First-principles data

## h-BN, complex of a magnesium-for-boron substitution and nitrogen on the boron site, at the measured lattice, charge 0, spin 1/2, about C1 symmetry, nucleus: N with 1 N at 1.39 Å and 2 B at 1.45 to 1.47 Å, 1.39 Å from the atom with the most spin
DFT-HSE06 results
isotropic ¹⁴N hfcc: 2.46 MHz
¹⁴N dipolar HFCC A_dip (A∥ = A_iso + 2A_dip): 4.08 MHz
¹⁴N nuclear quadrupole coupling constant: 5.02 MHz
asymmetry parameter of the electric-field-gradient (EFG) tensor: 0.29
net unpaired spin inside the atomic Voronoi polyhedron: 0.064 electrons
atomic s spin population ρs (PAW sphere): 0.001 electrons

## AlN, platinum-for-aluminum substitution, charge +1, spin 1, about C3v symmetry, nucleus: N with 3 Al at 1.94 Å and 1 Pt at 2.03 Å, 2.03 Å from the atom with the most spin
DFT-HSE06 results
isotropic ¹⁴N hfcc: 0.54 MHz
¹⁴N dipolar HFCC A_dip (A∥ = A_iso + 2A_dip): -1.07 MHz
¹⁴N nuclear quadrupole coupling constant: 4.87 MHz
asymmetry parameter of the electric-field-gradient (EFG) tensor: 0.00
net unpaired spin inside the atomic Voronoi polyhedron: 0.032 electrons
atomic s spin population ρs (PAW sphere): 0.001 electrons

## wurtzite GaN in P63mc, Mg on Ga's site next to Zn on Ga's site, charge 0, spin 1, about Cs symmetry, nucleus: N with 3 Ga at 1.92 to 1.94 Å and 1 Zn at 2.01 Å, 3.22 Å from the atom with the most spin, mean of 2 alike
r2SCAN on HSE06 geometries results
remark: probably depends on the cell's size; in a test radical the isotropic part was over 25% off the all-electron value
isotropic ¹⁴N hfcc: 4.81 MHz
¹⁴N dipolar HFCC A_dip (A∥ = A_iso + 2A_dip): 2.83 MHz

## beta-Si3N4 in P63/m, Bi on Si's site, charge -2, spin 1/2, about Cs symmetry, nucleus: N with 2 Si at 1.67 Å and 1 Bi at 2.17 Å, 2.17 Å from the atom with the most spin
r2SCAN on HSE06 geometries results
remark: in a test radical the isotropic part was over 25% off the all-electron value
isotropic ¹⁴N hfcc: -0.39 MHz
¹⁴N dipolar HFCC A_dip (A∥ = A_iso + 2A_dip): 1.20 MHz